PBEsol predicts that an isolated sheet of Mg<sub>2</sub>ZnCl<sub>6</sub> has an electron affinity of 3.29 eV.

PBEsol gives a sheet of HfO2 (+1.2% biaxial strain in its plane) an electron affinity of 3.00 eV.